Computed values

Q: What does GFN1-xTB (tight binding) give for As substituting for S (site 5 of 8) in Ti2WMoS8 in P3m1 (1 in 24) (remark: doubtful: it relaxed to a cell whose proportions differ from the given one's by over 8%)?
A: The density of electronic states g(E) within roughly 0.4 eV on either side of the Fermi level is 0.514 states/eV per atom.

Task: estimate the DFT-PBEsol result for YRe2GeC in Cmcm, No. 63.
Answer: density of electronic states g(E) within roughly 0.4 eV on either side of the Fermi level 0.537 states/eV per atom

Q: What does DFT-PBE give for a neutral Mg vacancy (site 3 of 4) in Mg7La in P4/mmm (under +2% of biaxial strain in the (001) plane, 64-atom cell)?
A: The density of electronic states g(E) within roughly 0.4 eV on either side of the Fermi level is 0.550 states/eV per atom.

Q: What does DFT (LDA) give for substitutional Zr on the Ti site (ZrTi) in TiWCN in P3m1, No. 156 (doped with 25% zirconium)?
A: The density of electronic states g(E) within roughly 0.4 eV on either side of the Fermi level is 0.469 states/eV per atom and the maximum site-projected spin moment is 0.000 Bohr magnetons.

Q: What does DFT-r2SCAN give for substitutional Al on the Si site (AlSi) in B1 SiC (doped with 3.7% aluminum) (remark: doubtful)?
A: The density of electronic states g(E) within roughly 0.4 eV on either side of the Fermi level is 0.112 states/eV per atom.

Q: What does WC give for a neutral Ga vacancy defect (VGa) (site 4 of 4) in In2Ga4N3As3 in P3m1, No. 156 (calculated in a cell of 36 atoms)?
A: The density of electronic states g(E) within roughly 0.4 eV on either side of the Fermi level is 0.236 states/eV per atom.

Q: What does DFT (LDA) give for Sn2MgO3 in Cmme, No. 67?
A: The density of electronic states g(E) within roughly 0.4 eV on either side of the Fermi level is 0.061 states/eV per atom.

Task: estimate the DFT-PBE result for a neutral Au vacancy defect (VAu) in AuCu2 in P-3m1, No. 164 (calculated in a cell of 27 atoms) (remark: doubtful).
Answer: density of electronic states g(E) within roughly 0.4 eV on either side of the Fermi level 0.317 states/eV per atom

Q: What does DFT-PBEsol give for a neutral Ti vacancy defect (VTi) (site 1 of 3) in TaTi3Si4 in Pmmm, No. 47 (calculated in a cell of 32 atoms)?
A: The density of electronic states g(E) within roughly 0.4 eV on either side of the Fermi level is 0.606 states/eV per atom.

Q: What does AM05 give for Fe substituting for Ni (next to 1 Au, 3 Cu, 6 Ni and 4 Sn) in Ni4AuCuSn2 in R-3m (25% Fe)?
A: The density of electronic states g(E) within roughly 0.4 eV on either side of the Fermi level is 0.760 states/eV per atom, the spin polarisation in the vicinity of the Fermi level is -36.09 %, the net spin magnetisation per cell is 2.267 Bohr magnetons and the maximum site-projected spin moment is 2.179 Bohr magnetons.

Task: estimate the rVV10 result for ThNiIn in P-62m, No. 189.
Answer: density of electronic states g(E) within roughly 0.4 eV on either side of the Fermi level 0.663 states/eV per atom

Q: What does optB88-vdW give for TiHfCN in R3m, No. 160?
A: The density of electronic states g(E) within roughly 0.4 eV on either side of the Fermi level is 0.294 states/eV per atom.

Q: What does DFT (LDA) give for LaSc3 in Pm-3m, No. 221?
A: The density of electronic states g(E) within roughly 0.4 eV on either side of the Fermi level is 1.607 states/eV per atom, the polycrystalline shear modulus in the Voigt-Reuss-Hill approximation is 14.32 GPa, the Young's modulus (Voigt–Reuss–Hill average) is 39.14 GPa, the mixing energy relative to La and Sc in the Fm-3m structure is 59.26 meV/atom and the Poisson's ratio (Voigt–Reuss–Hill average) is 0.367.

Task: estimate the vdW-DF-cx result for the neutral Li interstitial (Li_{i}) in 1T-TiSe2 in P-3m1, No. 164 (calculated in a cell of 27 atoms).
Answer: density of electronic states g(E) within roughly 0.4 eV on either side of the Fermi level 0.340 states/eV per atom

Task: estimate the DFT-PBE result for a neutral Al-on-vanadium antisite defect (Al_{V}) (5-fold site) in AlVC2 in P3m1, No. 156 (calculated in a cell of 32 atoms).
Answer: density of electronic states g(E) within roughly 0.4 eV on either side of the Fermi level 0.172 states/eV per atom

Task: estimate the DFT-PBE result for GeSi3C3Sn in P3m1, No. 156.
Answer: density of electronic states g(E) within roughly 0.4 eV on either side of the Fermi level 0.135 states/eV per atom

Q: What does DFT (LDA) give for a neutral C-on-Si antisite defect (CSi) (site 7 of 7) in CSi7 in P1, No. 1 (-0.75% biaxial epitaxial strain on (001) (ordered-phase indexing), 32-atom simulation cell)?
A: The density of electronic states g(E) within roughly 0.4 eV on either side of the Fermi level is 0.084 states/eV per atom.

Q: What does DFT-PBEsol give for a neutral Au-on-Zr antisite in A15 Zr3Au in Pm-3n (32-atom cell) (remark: doubtful: the average over energy may be far from the value at the Fermi level itself, and can even change the other way)?
A: The density of electronic states g(E) within roughly 0.4 eV on either side of the Fermi level is 0.953 states/eV per atom.

Task: estimate the PBE+D3(BJ) result for a neutral Mo vacancy defect (VMo) (site 2 of 2) in Mo2Ta2S7Se in P3m1, No. 156 (calculated in a cell of 36 atoms).
Answer: density of electronic states g(E) within roughly 0.4 eV on either side of the Fermi level 0.395 states/eV per atom

Q: What does DFT (LDA) give for substitutional Se on the N site (SeN) (site 2 of 2) in δ3-MoN (doped with 12.5% selenium)?
A: The density of electronic states g(E) within roughly 0.4 eV on either side of the Fermi level is 0.428 states/eV per atom.

Q: What does SCAN give for Ge2SiC in P3m1, No. 156?
A: The density of electronic states g(E) within roughly 0.4 eV on either side of the Fermi level is 0.133 states/eV per atom.

Q: What does DFT-PBEsol give for a neutral Si-on-Ge antisite in Si2GeC in P-4m2 (32-atom cell)?
A: The density of electronic states g(E) within roughly 0.4 eV on either side of the Fermi level is 0.199 states/eV per atom.

Task: estimate the AM05 result for WAlSb in Fmm2, No. 42.
Answer: density of electronic states g(E) within roughly 0.4 eV on either side of the Fermi level 0.196 states/eV per atom

Q: What does DFT-r2SCAN give for Mo substituting for Hf in HfZr3TiN5 in R3m (1 in 4)?
A: The density of electronic states g(E) within roughly 0.4 eV on either side of the Fermi level is 0.332 states/eV per atom.